Compound & Case & Functional & Shortest fluorine-copper distance [angstrom] & Bader charge q$_B$ of the F impurity [e] & Δδ$_n$ (normal expansion, relative to clean GB) [angstrom] \\
\hline
Σ = 13 (431)[$\bar{1}$11] symmetrical tilt grain boundary decorated with fluorine in face-centred cubic Cu & substituting for Cu, 1.02 solute atoms per nm² & DFT (r2SCAN) & 2.05 & -0.78 & -0.02 \\